At the PBEsol at r2SCAN's lattice level, the vacancy-hydrogen pair (V_C–H_i) in 4H-SiC (space group P63mc) (4H polytype, charge state +1, point group Cs) (remark: may depend on the cell's size and k-points) shows a bond length H-Si (the shortest at the defect) of 1.581 Å.
At the r²SCAN level, Al on Si's site next to interstitial H in diamond cubic Si (space group Fd-3m) (charge 0, Cs symmetry) shows a bond length H-Si (at the defect, 64-site cell, one k-point) of 1.524 Å, a bond length Al-H (at the defect, 64-site cell, one k-point) of 1.689 Å and a net spin moment of 0 μB.
According to GGA-PBEsol, the silicon-hydrogen pair (Si_Ge–H_i) in diamond-cubic Ge (at the experimental lattice parameters, charge state -1, C_3v symmetry) (remark: the cell may be too small) has a bond length H-Si (at the defect, 64-site cell, one k-point) of 1.591 Å.
According to r²SCAN, the sulfur-hydrogen pair (S_O–H_i) in alpha-quartz SiO2 (space group P3221) (C1-symmetric defect with net charge -1) has a bond length H-Si (at the defect) of 1.482 Å and a net spin moment of 0 μB.